Computed values

TS2 structure on the V–O cleavage pathway of VO(OH)2-OVO(OH)2 (a molecular model of V2O5) reacting with HF in water, 3 further explicit waters, etchant at 1 mol/L, a path on which the metal first binds the new group; at this point: H transfer by B3LYP-D4/C-PCM => length of the V–O bond to the leaving group 1.864 Å, unsigned wavenumber of the imaginary mode 416 cm^-1